Calculated properties

tetragonal ScNbO4 (space group P-4m2, No. 115); GGA-PBE (remark: doubtful: it includes the strain energy of another functional's geometry); formation enthalpy -2.91 eV/atom
GaAlN2 (space group P3m1); PET-OMat-S (machine-learned potential); formation enthalpy -0.99 eV/atom
trigonal HgZnSSe (space group P3m1, No. 156); r²SCAN (remark: doubtful: it includes the strain energy of another functional's geometry); formation enthalpy -0.56 eV/atom
orthorhombic LaGaSe3 (space group Imma, No. 74); GGA-PBE; formation enthalpy -1.10 eV/atom